First-principles data

Q: What does r2SCAN+SOC give for the (0001) facet of La2Pd6B (lanthanum palladium boride) (space group R-3m) (thickness t = 15.4 Å)?
A: The electronic density of states near the Fermi level (within about 0.2 eV) is 0.285 states/eV per atom.

Task: estimate the DFT-HSE06 result for UCuGe (uranium copper germanide) (space group P-6m2).
Answer: electronic density of states near the Fermi level (within about 0.2 eV) 0.330 states/eV per atom, spin polarization P close to the Fermi level -22.70 % and max. atomic spin moment m_s 2.192 μ_B

Q: What does DFT-HSE06 give for Mn3Si4 (space group I4/mmm)?
A: The electronic density of states near the Fermi level (within about 0.2 eV) is 0.197 states/eV per atom, the spin polarization P close to the Fermi level is -70.15 % and the max. atomic spin moment m_s is 1.284 μ_B.

Q: What does DFT-r2SCAN give for CaCu2Si (calcium copper silicide) (space group R-3m)?
A: The electronic density of states near the Fermi level (within about 0.2 eV) is 0.317 states/eV per atom and the Fermi velocity averaged over the Fermi surface is 7.104 10⁵ m/s.

Q: What does rVV10 give for ZrTiSe2Te2 (space group P2/m)?
A: The electronic density of states near the Fermi level (within about 0.2 eV) is 0.321 states/eV per atom, the arithmetic mean of the Voigt and Reuss shear moduli is 19.42 GPa, the E_Hill is 48.61 GPa and the Poisson's ratio (Hill) is 0.251.

Q: What does DFT-HSE06 give for Sr2Ag2In (space group P4/mbm)?
A: The electronic density of states near the Fermi level (within about 0.2 eV) is 0.448 states/eV per atom.

Task: estimate the DFT-r2SCAN result for the (110) facet of Ba3Pd2Zn4 intermetallic (space group C2/m) (thickness t = 8.3 Å).
Answer: electronic density of states near the Fermi level (within about 0.2 eV) 0.606 states/eV per atom

Q: What does DFT-PBEsol give for the (110) surface of C49 TiSi2 (space group Cmcm) (17.0 Å film)?
A: The electronic density of states near the Fermi level (within about 0.2 eV) is 0.365 states/eV per atom.

Q: What does DFT-PBEsol give for a film, in (010) orientation, of PtCoGe (platinum cobalt germanide) (thickness: approx. 9 Å, indexing: ordered cell, substitution: Ni for outermost Co)?
A: The electronic density of states near the Fermi level (within about 0.2 eV) is 0.759 states/eV per atom, the spin polarization P close to the Fermi level is -0.62 % and the max. atomic spin moment m_s is 0.078 μ_B.

Task: estimate the DFT-r2SCAN result for the (10-10) facet of Y3AgAl3Ge2 (yttrium silver aluminum germanide) (space group P-62m) (thickness t = 12.1 Å) (remark: doubtful).
Answer: electronic density of states near the Fermi level (within about 0.2 eV) 0.450 states/eV per atom

Q: What does DFT-PBEsol give for the (100) facet of calcium ferrate(IV) (space group Pnma) (thickness t = 10.5 Å)?
A: The electronic density of states near the Fermi level (within about 0.2 eV) is 0.271 states/eV per atom, the spin polarization P close to the Fermi level is -54.51 % and the max. atomic spin moment m_s is 2.523 μ_B.

Q: What does DFT-PBEsol give for a film, in (100) orientation, of CaFeC (calcium iron carbide) (thickness: approx. 12 Å, indexing: ordered cell, substitution: Cd for outermost Ca)?
A: The electronic density of states near the Fermi level (within about 0.2 eV) is 0.515 states/eV per atom.

Task: estimate the optB88-vdW result for the (110) facet of BaSr2Zn intermetallic (space group P4/mmm) (thickness t = 5.6 Å) (remark: doubtful).
Answer: electronic density of states near the Fermi level (within about 0.2 eV) 0.776 states/eV per atom

Q: What does DFT-HSE06 give for Ti2Cr intermetallic (space group I4/mmm)?
A: The electronic density of states near the Fermi level (within about 0.2 eV) is 1.045 states/eV per atom and the Fermi velocity averaged over the Fermi surface is 3.066 10⁵ m/s.

Q: What does DFT-HSE06 give for the (11-20) surface of Ti4C2SbP (space group P-6m2) (7.9 Å film)?
A: The electronic density of states near the Fermi level (within about 0.2 eV) is 0.302 states/eV per atom.

Task: estimate the DFT-r2SCAN result for the (010) facet of Ta11W intermetallic (space group Cmmm) (thickness t = 6.9 Å).
Answer: electronic density of states near the Fermi level (within about 0.2 eV) 1.229 states/eV per atom

Q: What does DFT-HSE06 give for the (100) surface of La2Y2Ge2O (space group I4/mmm) (9.1 Å film)?
A: The electronic density of states near the Fermi level (within about 0.2 eV) is 0.692 states/eV per atom.

Q: What does DFT-r2SCAN give for the (100) facet of Ca2MgNi2 intermetallic (space group Immm) (thickness t = 6.2 Å) (remark: doubtful)?
A: The electronic density of states near the Fermi level (within about 0.2 eV) is 0.519 states/eV per atom.

Q: What does DFT-PBEsol give for the (010) surface of SrPt2InSb (space group P21/m) (6.8 Å film)?
A: The electronic density of states near the Fermi level (within about 0.2 eV) is 0.632 states/eV per atom.

Task: estimate the DFT-r2SCAN result for the (010) facet of Ca3Ir2Ge4 (calcium iridium germanide) (space group C2/m) (thickness t = 4.3 Å) (remark: doubtful).
Answer: electronic density of states near the Fermi level (within about 0.2 eV) 0.427 states/eV per atom

Task: estimate the HLE17 result for a film, in (001) orientation, of Zr3As2 (zirconium arsenide) (approximately 10 Å thick).
Answer: electronic density of states near the Fermi level (within about 0.2 eV) 0.825 states/eV per atom

Q: What does r2SCAN-L give for the (100) facet of Ti2Al5 intermetallic (space group C2/m) (thickness t = 5.7 Å)?
A: The electronic density of states near the Fermi level (within about 0.2 eV) is 1.129 states/eV per atom.

Q: What does vdW-DF-C09 give for the (10-10) facet of Ca2HfIr3 intermetallic (space group P63/mmc) (thickness t = 9.8 Å) (remark: doubtful)?
A: The electronic density of states near the Fermi level (within about 0.2 eV) is 0.650 states/eV per atom.

Q: What does DFT-r2SCAN give for the (110) facet of TiTaMoAl intermetallic (space group P4mm) (thickness t = 6.9 Å)?
A: The electronic density of states near the Fermi level (within about 0.2 eV) is 0.888 states/eV per atom.